DFT results

Calculations on the S_O-Li_Ga complex in β-gallium oxide (C2/m, monoclinic) (charge +1, spin 1/2, on the Ga site with 4 O at a mean 1.84 Å and the O site with 3 Ga at a mean 1.91 Å, about C1 symmetry, nucleus: O with 3 Ga at 1.84 to 1.90 Å, 3.22 Å from the atom with the most spin) with PBEsol on HSE06 geometries (remark: this charge is never the stable one) yield an isotropic hyperfine interaction with the oxygen-17 nucleus of -8.71 MHz, a uniaxial hyperfine constant b of the oxygen-17 nucleus (A∥ = a + 2b) of -3.51 MHz, a ¹⁷O NQCC of 7.14 MHz and a Voronoi spin population of the atom of 0.025 electrons.

Calculations on the band of the rock of NH2 bonded to Al (mixed with the wag of NH2 bonded to Al; the lower in wavenumber of 2 such; one mode per cell) at the reacting site after the step N-H* + Hf(NMe2)4 → N-Hf(NMe2)3* + HNMe2 on NH2/H-terminated AlN(10-10) (one NH2 on each surface Al, one H on each surface N) (0.9 nm² cell) with r2SCAN+rVV10 (remark: not checked against measurements; noisy force constants; the product may have lower forms; less sure, as it couples to atoms that were held) yield an IIR per cell (E ⊥ surface) of 1.2 km/mol.

With r²SCAN, we obtain for an O atom (bonded to 1 In and 2 Ga at 1.85 to 2.20 Å) in amorphous In-Ga-Zn oxide (In:Ga:Zn = 2:3:1) (defect-free, quenched sample 4) (remark: such values missed their lab check; a learned potential made the glass) an electric quadrupole coupling constant C_Q of the O-17 nucleus of -4.81 MHz and an asymmetry parameter η of the electric field gradient tensor of 0.67.

Calculations on an O atom (neighbours Ga at 1.81 Å (which has 4 O), Zn at 1.93 Å (4 O), Ga at 1.93 Å (5 O); 3.43 Å from the defect) at an O vacancy (charge +2; the missing O was bonded to 2 Ga and 1 Zn; nearest metals Ga at 1.9 Å, Ga at 2.0 Å, Zn at 2.0 Å, Zn at 3.2 Å and Ga at 3.3 Å) in amorphous Ga-Zn oxide (Ga:Zn = 2:1) (1 eV broadening, energy scale calibrated to ZnO's measured peak) with LAK with a full core hole on r2SCAN geometries (remark: such values missed their lab check; a learned potential made the glass; includes a lasting rearrangement of the glass) yield a rising-edge energy at 0.25 Mb in the O K-edge absorption spectrum of 532.17 eV, an absorption-weighted mean photon energy ⟨E⟩ at the O K edge from 528 to 548 eV of 538.79 eV, an oxygen K-edge absorption peak energy (1st of 3 peaks) of 534.1 eV, an E_peak (O K-edge XAS, 2nd of 3 peaks) of 538.0 eV and an O K-edge XAS peak energy E_peak (3rd of 3) of 541.6 eV.

Calculations on the band of the symmetric Mo-Cl stretch of Cl bonded to Mo (one mode per cell) at the reacting site before the step O-MoCl4* + H2S → O-MoCl3(SH)* + HCl (earlier: MoCl5 binds at O-H and loses Cl as HCl) on hydroxylated α-cristobalite SiO2(101) (single silanols, 4.9 OH/nm²) (1.6 nm² cell) with rev-vdW-DF2 (remark: such values missed their lab check in r2SCAN+rVV10) yield an ω_harm of 392 cm-1.

Calculations on the reaction H2S(g) → SH* + H* (dissociative adsorption; SH goes to the In atom and H to the P atom) at two bonded surface atoms (bare In and bare P) on InP (111)A (clean, 2x2 reconstruction) (1.80 nm² cell) with RPBE//r2SCAN+rVV10 (remark: not checked against measurements) yield an adsorption energy before reaction (negative if bound) of -0.05 eV and an energy change on going from the separated reactants to the product of -0.60 eV.

Calculations on the V_In-N_O complex in bixbyite indium oxide (on the In site with 6 O neighbours at a mean 2.19 Å, net spin 0 μB at charge +2 and 1 μB at charge +1) with HSE (remark: it has rearranged away from the named sites; one charge is never the lowest (negative U); the host also self-traps holes; such energies were too low in their lab check) yield a vertical transition energy for radiative hole capture, initial charge state +1 of 0.89 eV.

With rev-vdW-DF2, we obtain for the reaction Ru(Me-amd)2(CO)2* → Ru(Me-amd)(CO)2* + Me-amd* on Ru(10-15) precovered with 5.9 Si per nm² (1.69 nm² cell, Me-amd: N,N'-dimethylacetamidinate) a breaking Ru-N bond distance at the TS of 2.85 Å, an imaginary frequency of the transition state (magnitude, rigid slab) of 88 cm-1 and a q_ads(TS), net Bader charge of -0.87 e.

With harmonic transition-state theory on rev-vdW-DF2, we obtain for the fragmentation of surface-bound SiI2OCH3 into CH3O and SiI2 adsorbates on ZrSi2(021) (Si as the terminating layer, unit cell edges c < a < b) (remark: this method missed its lab check on barriers; a lower path, on which other bonds change too, may exist) a log10 k_fwd (s⁻¹) at 200 °C of 3.9, a log10 k_fwd (s⁻¹) at 300 °C of 5.5, a log10 k_fwd (s⁻¹) at 400 °C of 6.6 and a log10(k_rev/s⁻¹) at 300 °C, per site at unit coverages of 1.5.

With r2SCAN+rVV10 with HSE06 band edges, we obtain for the point defect Cr_i in ordered AlSb0.5As0.5 (P-4m2, tetragonal) (an ordered alloy) (remark: a lower state may be missing; such peaks were too low in GaN) an emission peak energy for radiative electron capture in charge state +2 of 0.88 eV.

Calculations on Pd transport along the coincidence interface of Cu(111) with β-Si3N4(0001) (matched at 9:1 surface cells, rotated by 0°, Si3N4 strained by -0.3% and -0.3%) with GGA-PBEsol (remark: the same calculation in r2SCAN missed its lab check; an idealized interface) yield a relative energy of substitutional Pd, referenced to the most stable Pd state there of 0.00 eV, a substitutional palladium–copper vacancy pair energy relative to the most stable palladium state there of 0.82 eV and an interstitial or interstitialcy Pd defect energy, with the most stable Pd state there as zero of 0.39 eV.

Calculations on the reaction F* + H* → HF(g) (recombinative desorption) at the two atoms of one dimer (Ge-F and Sn-H) on otherwise Cl-covered Ge(001)-2×1 (2.56 nm² cell) with transition-state theory on HSE06-D3(BJ)//r2SCAN+rVV10 with a ωB97M-V cluster correction (remark: r2SCAN+rVV10 missed its lab check on barriers) yield a common logarithm of the reaction rate constant over the barrier (s⁻¹) at T = 300 °C of -2.8, a common logarithm of the reaction rate constant over the barrier (s⁻¹) at T = 400 °C of -0.4 and a common logarithm of the reaction rate constant over the barrier (s⁻¹) at T = 500 °C of 1.3.